Simulation summary

[r²SCAN] Rb3Au3Zn4 (P-3m1), (11-26) slab: surface energy = 0.44 J/m2
[r2SCAN+U] Pb2CdZn3W2O12 (I4_1/acd): volume = 13.1 Å³/atom
[r²SCAN] Cu3AsS2 (Imm2): density = 5.39 g/cm³, energy above competing phases = 108 meV/atom, cohesive energy = 3.53 eV/atom, states at Fermi level = 0.64 per eV per atom
[linear response in r2SCAN] Zr3ON3 (I-43m), spin-orbit: if heavy: electron-phonon coupling λ = 0.70
[r²SCAN] DyPaNi2B8 (I4/mmm), (112) slab, spin polarisation off: surface energy = 2.46 J/m2
[r²SCAN] PtSnO4 (C2/m): density = 7.42 g/cm³, energy above competing phases = 86 meV/atom, cohesive energy = 4.54 eV/atom
[r²SCAN] Na4TeBr2 (Cmmm): density = 2.52 g/cm³, energy above competing phases = 184 meV/atom, cohesive energy = 2.65 eV/atom
[r²SCAN] Ra2PbTiO6 (P4mm): density = 8.89 g/cm³, energy above competing phases = -5 meV/atom, cohesive energy = 5.32 eV/atom
[r²SCAN] AgZn2Al (R-3m): spin polarisation of the current, negative for the minority spin = 0.00 %, lowest plasma frequency of any direction = 7.50 eV, highest plasma frequency of any direction = 8.53 eV, resistivity times mean free path = 9.2 10⁻¹⁶ Ω m², resistivity times mean free path, along the best axis = 8.4 10⁻¹⁶ Ω m², resistivity times mean free path, along the worst axis = 11.3 10⁻¹⁶ Ω m²
[r²SCAN] Zr4B6S (P-6m2): volume = 11.5 Å³/atom
[r²SCAN] ErHgSn (P6_3/mmc): volume = 25.3 Å³/atom
[r2SCAN+rVV10] LaInS2 (R-3m), (0001) slab: ionization potential = 5.04 eV